Simulation summary

| Formula | System | Theory | Remark | Result |
|---|---|---|---|---|
| clean AlN(10-10) slab | C atom (in C6H14N; bonded to 3 H and C; C-C 1.53 Å; one of 2 alike) of the adsorbed product of the step SiH3(NiPr2) → SiH3* + NiPr2*, surface coverage 1.08 nm⁻² | r2SCAN+rVV10 | the product may have lower forms | shortest bond length C-H 1.09 Å; longest bond length C-H 1.11 Å; height above the adsorbate-free surface's top heavy atom 2.1 Å |
| pristine Rh(111) | C atom (bonded to 3 H and Pt, and to Rh of the surface) of intact adsorbed Pt(MeCp)Me3, surface coverage 1.01 nm⁻² | r2SCAN+rVV10 | partly dissociated, with a bond stretched by over 18% | shortest bond length C-H 1.09 Å; longest bond length C-H 1.18 Å; bond length C-Pt 2.14 Å; bond length C-Rh (to the surface) 2.29 Å; height above the adsorbate-free surface's top heavy atom 2.4 Å |
| silanol-terminated SiO2 (α-cristobalite, (101) face) with 4.9 single ≡Si–OH sites per nm² | C atom (in C4H12NO3Si; bonded to 2 H, N and C; one of 2 alike) of the adsorbed product of the step O-SiH2(NEt2)* + O3 → O-SiH(NEt2)(OOOH)* (earlier: SiH2(NEt2)2 binds at O-H and loses NEt2 as HNEt2), surface coverage 0.61 nm⁻² | r2SCAN+rVV10 | the product may have lower forms | shortest bond length C-H 1.09 Å; longest bond length C-H 1.10 Å; bond length C-N 1.48 Å; bond length C-C 1.52 Å; height above the adsorbate-free surface's top heavy atom 1.7 Å |